DFT results

HSE06 predicts that CaSbO₂Cl [Cmcm] has a computed least direct gap of 4.51 eV, a computed band gap with spin-orbit coupling of 4.35 eV and a computed least direct gap with spin-orbit coupling of 4.48 eV.

r²SCAN predicts that Pt₂CoGa [I4/mmm] has a states at the Fermi level per eV per atom of its element (Pt 5d) of 0.15, a states at the Fermi level per eV per atom of its element (Co 3d) of 0.34, a states at the Fermi level per eV per atom of its element (Ga 4s) of 0.033 and a states at the Fermi level per eV per atom of its element (Ga 4p) of 0.17.

r²SCAN + SOC predicts that RbY(SeO₄)₂ [P3̄] has a valence spin splitting of 0.00 meV, a valence spin splitting coefficient α of 0.00 eV Å, a conduction spin splitting of 0.00 meV and a conduction spin splitting coefficient α of 0.00 eV Å.

HSE06 gives Rb₃ScPa₂Te₆ [C2/m] a computed band gap of 0.00 eV.

r²SCAN predicts that BaTi₃Nb₄O₁₇ [Cmcm] has an electrons per atom (filled shells, Ba 5p) of 5.9, a band centre from the valence band top (filled shells, Ba 5p) of -10.62 eV, an electrons per atom (filled shells, Ti 3d) of 1.9, a band centre from the valence band top (filled shells, Ti 3d) of -3.24 eV, an electrons per atom (filled shells, Nb 4d) of 2.5 and a band centre from the valence band top (filled shells, Nb 4d) of -3.94 eV.

r²SCAN gives AlB2-type CaGa₂ a nearest neighbours (Ga–Ga) of 2.45 Å and a nearest neighbours (Ca–Ga) of 3.29 Å.

r²SCAN shifted to the HSE06 gap gives Na₄Se₃S [P3m1] a refractive index at 589 nm (across c) of 1.95 and a refractive index at 589 nm (along c) of 2.81.

r²SCAN gives Sr₂PtIn₆ [P3̄m1] a volume of 26.2 Å³ per atom.

r²SCAN gives CuCoGeS₄ [Imma] a hole mass (along b) of 1.1 m_e, a hole mass (along c) of 1.2 m_e and a hole mass (along a) of 1.2 m_e.

r²SCAN predicts that Rb₂Pb₄O₇ [P1̄] has an electrons per atom (filled shells, O 2p) of 5.0 and a band centre from the valence band top (filled shells, O 2p) of -2.10 eV.

r²SCAN predicts that TiZn₅ [Cmmm] has a shear modulus of 56.8 GPa, a Young's modulus of 144 GPa, a Poisson ratio of 0.27, a density of 7.18 g/cm³, a hydrostatic bulk modulus of 104 GPa and a universal anisotropy index of 0.55.

r²SCAN predicts that Mg₃NiIr₂In₃ [P6̄2m] has a volume of 17.3 Å³ per atom.